Simulation summary

* gallium aluminum arsenide GaAlAs2 [P41212]: r2SCAN+rVV10 volume per atom 23.8 A^3/atom
* Rb2Ag2Cu2TiWS8 [Pma2]: r2SCAN volume per atom 25.8 A^3/atom